{"formula": "tetragonal Mg2AuInS4", "sg": "I-42m, tetragonal", "xc": "PET-MAD-S 1.6 (machine-learned potential)", "heat of formation [eV/atom]": -1.03}